DFT results

| Formula | Space group | System | Functional | Remark | Result |
|---|---|---|---|---|---|
| gaseous GaMe(vinyl) | - | name: methyl(vinyl)gallium | binary-encounter-Bethe (BEB) theory on Hartree-Fock orbitals with an ωB97M-V threshold | not checked against measurements | total electron-impact ionization cross section at 8 eV 0.165 Å²; total electron-impact ionization cross section at 10 eV 0.521 Å²; total electron-impact ionization cross section at 12 eV 1.23 Å²; total electron-impact ionization cross section at 15 eV 2.41 Å²; total electron-impact ionization cross section at 20 eV 4.87 Å²; total electron-impact ionization cross section at 30 eV 8.20 Å² |
| the reaction Ru(EtCp)2* → Ru(EtCp)* + (EtCp)* on Ru(10-15) precovered with 1.2 (EtCp) per nm² | - | 1.69 nm² cell | RPBE//rev-vdW-DF2 | an adsorbed state may be short-lived; the reactant is unbound in this method, so this means little; the top lies below the separated reactants or products | activation barrier from the adsorbed reactant -0.20 eV |
| native oxide of tungsten, modeled as amorphous WO$_3$ with 4.1 OH per nm² | - | reaction O-H* + HfCp2Me2 → O-Hf(C5H5)2Me* + CH4 (HfCp2Me2 = bis(cyclopentadienyl)dimethylhafnium), 1.46 nm² supercell, gas pressure 10 Pa | transition-state theory on ωB97M-V//r2SCAN+rVV10 | r2SCAN+rVV10 missed its lab check on sticking probabilities; a lower path may exist; one patch of a glass that a learned potential made | log10 of the reverse rate constant in s⁻¹ (250 °C) -12.3 |
| sapphire (Al$_2$O$_3$) | - | substitutional As on the Al site (AsAl), q = +2, defect density 1×10²⁰ cm⁻³, without phonon-carrier scattering | HSE06 (partly with r2SCAN force constants) + T-matrix and Boltzmann transport | the same calculation in r2SCAN missed its lab check on dopants that give free carriers; the defect's scattering is probably a little low | mean phonon-defect scattering rate from the force-constant change alone (2 THz) 0.12 ns⁻¹; mean phonon-defect scattering rate from the force-constant change alone (3 THz) 0.66 ns⁻¹; mean phonon-defect scattering rate from the force-constant change alone (4 THz) 2.4 ns⁻¹; mean phonon-defect scattering rate from the force-constant change alone (6 THz) 23 ns⁻¹; mean phonon-defect scattering rate from the force-constant change alone (8 THz) 69 ns⁻¹; mean phonon-defect scattering rate from the force-constant change alone (12 THz) 120 ns⁻¹ |
| β-phase Si$_3$N$_4$(0001) covered by 6.0 OH and 6.0 NH per nm² | - | reaction O-H* + HfCpCl3 → O-HfCl3* + CpH (HfCpCl3 = trichloro(cyclopentadienyl)hafnium), 1.50 nm² of surface per supercell | rev-vdW-DF2//r2SCAN+rVV10 | not checked against measurements; the slab has a lower form | reaction energy (from the separated reactants to the adsorbed products) -0.39 eV; reaction energy (from the separated reactants to the separated products) 0.08 eV; desorption energy of the gaseous product 0.46 eV |
| amorphous InGaZnO4 of low density (5.24 g/cm³) | - | O atom (bonded to 2 In, 1 Ga and 1 Zn; 3.24 Å from the defect) at an O vacancy (charge 0; the missing O was bonded to 2 In and 1 Ga; nearest metals In at 1.7 Å, In at 1.8 Å, Ga at 2.2 Å, Ga at 2.9 Å and In at 3.4 Å) | DFT (r2SCAN) | such values missed their lab check; a learned potential made the glass | quadrupole coupling C_Q of ¹⁷O -1.74 MHz; field-gradient asymmetry η 0.51 |
| PH$_3$ adsorbed on the Al/Ni termination of NiAl(110) | - | - | rev-vdW-DF2 | - | zero-point energy change on adsorption 0.09 eV; net Bader charge on the adsorbate 0.09 e; work function change on adsorption (one adsorbate per 0.94 nm²) -0.62 eV; highest harmonic wavenumber of the adsorbate 2305 cm-1 |
| Ir | Fm-3m | interstitial O, most stable site, O next to 4 Ir | DFT (r2SCAN) | rough, from a coarse k-mesh | relaxation volume 12.1 Å³ |
| short-circuited Ru(0001)/Hf$_{0.5}$Zr$_{0.5}$O$_2$(111)/Ru(0001) capacitor with a polar Pca2_1 film | - | 6 cation planes thick, ordered alloy, hcp Ru strained to fit the film, abrupt single-domain model, polarization counted from cubic fluorite, with W in place of all the outermost cations and 1 O added for each outermost cation at its top interface, at the top electrode | LDA on r2SCAN+rVV10 geometries | the same calculation in r2SCAN+rVV10 missed its lab check; includes any change in the interface's bonding | change in the electron barrier on polarization switching (pointing away from the electrode minus toward it) 0.30 eV |
| Zr-doped SrTiO$_3$ perovskite (1 Zr replacing Ti per 4 f.u.) | - | (001) film, +3% biaxial strain, space group P1, pseudocubic axes with a ≤ b, single domain, T = 0 K, constant strain | DFT (LDA) | the same calculation in r2SCAN+rVV10 missed its lab check; for one orientation of the dopants; seems to include a switch that may be irreversible; the cell is polar, so this may be a frozen ferroelectric's response; omits the quantum motion that keeps real SrTiO3 non-polar | permittivity between fields of ±1 MV/cm (normal to the film) 110; polarization induced by 1 MV/cm (normal to the film, in the stiffer sense) 6.40 μC/cm²; energy density stored at 1 MV/cm (normal to the film, in the stiffer sense) 2.89 J/cm³ |
| R3m InGaZnO$_4$ with 11.1% of the Zn atoms replaced by Nb (1.4×10²¹ cm⁻³) | - | Ga and Zn on separate crystal planes, periodically arranged neutral dopants, cell fixed to the undoped r2SCAN one, spin-orbit interaction omitted | HSE06 on r2SCAN geometries | not checked against measurements; its carriers are neither clearly free nor bound | mean energy of the majority-spin Nb d level in the conduction band (above the valence band edge) 3.77 eV; bottom of the majority-spin Nb d level in the conduction band (above the valence band edge) 3.73 eV; top of the majority-spin Nb d level in the conduction band (above the valence band edge) 3.85 eV; filling of the majority-spin Nb d level in the conduction band 100 %; share on Nb of the majority-spin Nb d level in the conduction band 73 % |
| dissociative electron capture by gaseous SiCl$_2$BrI to give SiCl$_2$Br⁻ and atomic iodine | - | - | CCSD(T)//ωB97X-D3(BJ) | not checked against measurements | thermochemical threshold energy at 0 K 0.02 eV |
| amorphous oxide with a metal composition of In:Ga:Zn = 5:1:3 | - | O atom (neighbours Ga at 1.83 Å (which has 5 O), In at 2.10 Å (5 O), In at 2.16 Å (4 O); 3.34 Å from the defect) at an O vacancy (charge 0; the missing O was bonded to 3 In and 1 Zn; nearest metals In at 1.7 Å, In at 1.8 Å, In at 2.7 Å, Zn at 2.7 Å and In at 3.6 Å), spectral broadening 1 eV, measured ZnO peak used as the energy calibration standard | r2SCAN with a full core hole | such values missed their lab check; a learned potential made the glass | onset of the O K-edge absorption (where the cross-section reaches 0.25 Mb) 531.64 eV; centroid of the O K-edge absorption (over 528 to 548 eV) 538.47 eV; peak energy of the O K-edge absorption (1st of 3 peaks) 536.0 eV; peak energy of the O K-edge absorption (2nd of 3 peaks) 538.4 eV; peak energy of the O K-edge absorption (3rd of 3 peaks) 544.9 eV |
| monoclinic HfO$_2$, space group P21/c, with Gd on 6.25% and Ta on 6.25% of cation sites | - | unstressed, disorder represented by a single Hf$_{28}$Gd$_2$Ta$_2$O$_{64}$ quasirandom cell | DFT (r2SCAN) | not checked against measurements | mean optical permittivity 4.59 |
| isolated neutral B–Nb diatomic system | - | classical trajectories on the repulsive branch of the lowest potential curve found, at the stated c.m. energy | scalar-relativistic LDA | not checked against measurements | momentum-transfer cross section (at 100 eV) 2.32 Å²; momentum-transfer cross section (at 300 eV) 1.33 Å²; momentum-transfer cross section (at 1000 eV) 0.602 Å²; momentum-transfer cross section (at 3000 eV) 0.255 Å² |
| reaction Pd(CO)(g) + e⁻ → Pd⁻(g) + CO⁺(g) + e⁻ | - | - | CCSD(T)//ωB97X-D3(BJ) | not checked against measurements | thermochemical threshold energy at 0 K 15.33 eV |